According to DFT-PBEsol, CdKS4SnTl in I222, #23 has a formation energy from the elements of -0.65 eV per atom.

At the DFT (LDA) level, Co3Fe3Ni4 in P3m1, #156 (remark: doubtful: it includes the strain energy of another functional's geometry) shows a formation energy from the elements of 0.04 eV per atom.

At the DFT-PBEsol level, Pt3ReSc2Si4 in P-4m2, #115 shows a formation energy from the elements of -0.88 eV per atom.

According to DFT (LDA), GaSiTe3 in C2/m, #12 (remark: doubtful: it includes the strain energy of another functional's geometry) has a formation energy from the elements of -0.12 eV per atom.

According to DFT-HSE06, Se2Sn3Te in P-3m1, #164 (initialized in the P3m1 phase) (remark: doubtful: it includes the strain energy of another functional's geometry) has a formation energy from the elements of -0.35 eV per atom.

At the DFT-r2SCAN level, Mn3Ga4 in Immm (remark: doubtful: it includes the strain energy of another functional's geometry) shows a formation energy from the elements of -0.06 eV per atom.

At the AM05 level, Ge2NbNi in P4/nmm, #129 (moments aligned ferromagnetically) (remark: doubtful: it includes the strain energy of another functional's geometry) shows a formation energy from the elements of -0.41 eV per atom.

According to N12, K2CaMnV2O8 in P-3m1 (remark: doubtful: it includes the strain energy of another functional's geometry) has a formation energy from the elements of -2.18 eV per atom.

At the DFT-r2SCAN level, Cd3Hg2S4Se in Imm2 (remark: doubtful) shows a formation energy from the elements of -0.42 eV per atom.

According to DFT-r2SCAN, ZnAg2Mn2O6 in R-3 has a formation energy from the elements of -1.43 eV per atom.

According to r2SCAN+SOC, C5Hf4Nb in I4/m, #87 (remark: doubtful: it includes the strain energy of another functional's geometry) has a formation energy from the elements of -1.07 eV per atom.

According to DFT-r2SCAN, CrFe2S4 in Cm, #8 (remark: doubtful: the cells may be in different spin or electronic states, so their differences needn't come from the stated change) has a formation energy from the elements of -0.61 eV per atom.